CGe$_2$Si$_5$ (I$\bar{4}$2m), shear strain of +2.25% between the [110] and [001] directions by DFT (r2SCAN) -> ΔE vs. the undeformed cell 2.749 meV per atom, shear stress σ$_s$ 2.216 GPa
SnYCsCl$_6$ (P312), -2.25% equibiaxial strain in (0001), other strain components zero by DFT (r2SCAN) -> ΔE vs. the undeformed cell 5.294 meV per atom, avg. in-plane stress (+ = tension) -1.041 GPa
Al4PAs2Sb (R3m), +1% uniaxial strain along [0001] by DFT (r2SCAN) -> ΔE vs. the undeformed cell 0.995 meV per atom, applied uniaxial stress (σ > 0 for tension) 1.339 GPa
antifluorite magnesium silicide, biaxial ε$_∥$ = +1.5%, (110) plane by PET-OMAD-S (machine-learned potential) -> ΔE vs. the undeformed cell 3.478 meV per atom, avg. in-plane stress (+ = tension) 1.741 GPa
ZnS (P3m1), -1% biaxial strain in the (10-10) plane by Stillinger-Weber (force field) -> ΔE vs. the undeformed cell 1.288 meV per atom, avg. in-plane stress (+ = tension) -1.099 GPa
ZnHg$_4$Se$_2$Te$_3$ (R3m), biaxial ε$_∥$ = -2%, (11$\bar{2}$0) plane by LC-ωPBE+SOC -> ΔE vs. the undeformed cell 7.389 meV per atom, avg. in-plane stress (+ = tension) -1.997 GPa
Sn$_5$PbSe$_6$ (C2/m), shear strain of +2.4% between the [001] and [010] directions by DFT (r2SCAN) -> ΔE vs. the undeformed cell 1.586 meV per atom, shear stress σ$_s$ 0.771 GPa
GaB2N2P (I-4m2), +1.2% biaxial strain in the (001) plane by DFT (r2SCAN) -> ΔE vs. the undeformed cell 3.350 meV per atom, avg. in-plane stress (+ = tension) 4.746 GPa
AlInN2 (P-4m2), +3% uniaxial strain along [100], other dimensions held by optB88-vdW -> ΔE vs. the undeformed cell 10.20 meV per atom, applied uniaxial stress (σ > 0 for tension) 8.139 GPa
InTaO4 (Cmmm), +1% uniaxial strain along [100] by DFT (LDA) -> ΔE vs. the undeformed cell 1.440 meV per atom, applied uniaxial stress (σ > 0 for tension) 4.395 GPa
Bi2O2Se (I4/mmm), -0.5% uniaxial strain along [100] by PET-OMat-S (machine-learned potential) -> ΔE vs. the undeformed cell 0.211 meV per atom, applied uniaxial stress (σ > 0 for tension) -0.644 GPa
TaAg$_3$SSe$_3$ (R3m), biaxial ε$_∥$ = -0.75%, (0001) plane by r2SCAN+D3(BJ)-ATM+SOC -> ΔE vs. the undeformed cell 0.276 meV per atom, avg. in-plane stress (+ = tension) -0.206 GPa
zirconium trisulfide (P2$_1$/m), biaxial ε$_∥$ = -3.6%, (001) plane by r2SCAN+D3(BJ) -> ΔE vs. the undeformed cell 28.02 meV per atom, avg. in-plane stress (+ = tension) -6.275 GPa
SiSn (P-6m2), +2% biaxial strain in the (0001) plane by WC -> ΔE vs. the undeformed cell 9.021 meV per atom, avg. in-plane stress (+ = tension) 2.608 GPa
AlGa$_4$In$_2$P$_7$ (Imm2), +2% uniaxial strain parallel to [100] by DFT (PBEsol) -> ΔE vs. the undeformed cell 3.055 meV per atom, applied uniaxial stress (σ > 0 for tension) 2.249 GPa
delafossite copper(I) aluminate (R$\bar{3}$m), +1.5% equibiaxial strain in (10$\bar{1}$0), other strain components zero by DFT (PBEsol) -> ΔE vs. the undeformed cell 6.327 meV per atom, avg. in-plane stress (+ = tension) 7.436 GPa
Mo$_2$WSe$_2$Te$_4$ (P3m1), biaxial ε$_∥$ = -2%, (0001) plane by optB88-vdW -> ΔE vs. the undeformed cell 10.92 meV per atom, avg. in-plane stress (+ = tension) -3.436 GPa
AlCuMg$_2$Se$_4$ (I$\bar{4}$2m), +3% equibiaxial strain in (100), other strain components zero by DFT (r2SCAN) -> ΔE vs. the undeformed cell 16.02 meV per atom, avg. in-plane stress (+ = tension) 3.359 GPa
LaFClI (R3m), biaxial ε$_∥$ = +0.75%, (0001) plane by r2SCAN+D3(BJ) -> ΔE vs. the undeformed cell 1.200 meV per atom, avg. in-plane stress (+ = tension) 0.916 GPa
antiperovskite PbSr$_3$O, biaxial ε$_∥$ = +2%, (110) plane by DFT (r2SCAN) -> ΔE vs. the undeformed cell 7.415 meV per atom, avg. in-plane stress (+ = tension) 2.068 GPa
Ga$_2$Ru (Fddd), biaxial ε$_∥$ = +2%, (100) plane by DFT (r2SCAN) -> ΔE vs. the undeformed cell 12.33 meV per atom, avg. in-plane stress (+ = tension) 6.794 GPa
Cs$_5$H$_3$F$_2$ (C2/m), biaxial ε$_∥$ = -1.2%, (001) plane by DFT (LDA) -> ΔE vs. the undeformed cell 0.950 meV per atom, avg. in-plane stress (+ = tension) -0.492 GPa
WMo$_3$O$_{12}$ (Cm), biaxial ε$_∥$ = -1.2%, (001) plane by vdW-DF -> ΔE vs. the undeformed cell 1.741 meV per atom, avg. in-plane stress (+ = tension) -1.691 GPa
BiOsBa$_2$O$_6$ (R$\bar{3}$), -1.5% uniaxial strain parallel to [1$\bar{1}$00] by r2SCAN+D3(BJ) (remark: not the ground state; doubtful: the cells may differ in a second way, such as a distortion that only some of them made, so their differences needn't come from the stated change) -> ΔE vs. the undeformed cell 0.033 meV per atom, applied uniaxial stress (σ > 0 for tension) -0.323 GPa